DFT results

(2×1)-reconstructed Si(100) surface with one H per dimer atom, of which 6.8 per nm² are then replaced with F, recoil ejection of SiF from the surface, 1.18 nm² cell, 0 K, one simulation of a 8.461 eV kick along the outward normal to the whole SiF unit, which is anchored by 3 Si-Si bonds and whose Si sits 1.51 Å below the top atom by r2SCAN molecular dynamics => largest substrate-atom displacement u<sub>max</sub> at the instant the emitted SiF gets clear 1.33 Å
H-passivated Si<sub>0.5</sub>Ge<sub>0.5</sub>(100)-2×1 (one H on every dimer atom) after an uptake of 4.9 HCl/nm², recoil ejection of GeH2 from the surface, kick along the outward normal to the group GeH2 as a whole, which has 1 Ge-Si and 1 Ge-Ge bonds to the surface and whose Ge lies 3.36 Å below the highest atom, 1.22 nm² cell at 0 K, one trajectory after a recoil of 5.831 eV by r2SCAN molecular dynamics => largest substrate-atom displacement u<sub>max</sub> at the instant the emitted GeH<sub>2</sub> gets clear 1.99 Å
β-Si3N4(0001) with 6.0 NH2 and 6.0 NH per nm², then modified (added HCl: 2.7 per nm²), recoil ejection of NH4 from the surface, kick along the outward normal to the group NH4 as a whole, which has no covalent bonds to the surface and whose N lies 1.01 Å below the highest atom, 1.50 nm² cell at 0 K, one trajectory after a recoil of 5.961 eV by r2SCAN molecular dynamics => largest substrate-atom displacement u<sub>max</sub> at the instant the emitted NH<sub>4</sub> gets clear 0.09 Å